We ran r²SCAN on Hf2Co3Ga [P63/mmc] and found that its formation energy is -0.37 eV/atom. We ran r2SCAN+rVV10 on Cu2CdSiS4 [Pmn21] and found that its formation energy is -0.65 eV/atom. Measurements on Ta2O5 (phase not stated) find a formation enthalpy of -2100 kJ/mol (298 K). When Ta2O5 [Pnma] is calculated with r²SCAN, the formation energy is -3.08 eV/atom. When MoGe2 (molybdenum digermanide) [P6222] (ISPIN = 1) is calculated with r²SCAN, the formation energy is -0.05 eV/atom. When InPO3 [P21] is calculated with vdW-DF3-opt2, the formation energy is -1.85 eV/atom. When Cs19InAs4S16F8 [Amm2] is calculated with r²SCAN, the formation energy is -1.57 eV/atom. We ran r²SCAN on Ta4NiSi [P4/mcc] and found that its formation energy is -0.44 eV/atom. When Cs2Ti2O5 (cesium dititanate) [C2/m] is calculated with r2SCAN+U+rVV10, the formation energy is -2.90 eV/atom. We ran HSEsol on CuMg2W4SbO16 [P2/c] and found that its formation energy is -2.12 eV/atom. We ran r²SCAN on CaScPd6 [P4/mmm] and found that its formation energy is -0.69 eV/atom. When CsPd4Zn2As2 [P4/mmm] is calculated with r2SCAN+rVV10, the formation energy is -0.51 eV/atom. We ran r2SCAN+rVV10 on TlBaCaY(C2O4)4·8H2O [I-4] and found that its formation energy is -1.50 eV/atom.